Computed values

compound, system, method, remark, quadrupole coupling C_Q of ¹¹⁵In [MHz]
low-density amorphous structure of InGaZnO₄ at 5.53 grams per cubic centimetre, "In atom (bonded to 4 O; to 5 O without the defect; 2.30 Å from the defect) at an O vacancy holding one H (charge +1; as H on metal; the missing O was bonded to 1 In, 1 Ga and 1 Zn; nearest metals Ga at 1.7 Å, Zn at 2.0 Å, In at 2.3 Å, Ga at 2.8 Å and Ga at 3.3 Å)", LAK on r2SCAN geometries, "such values missed their lab check, which had only other elements; a learned potential made the glass; includes a lasting rearrangement of the glass", 291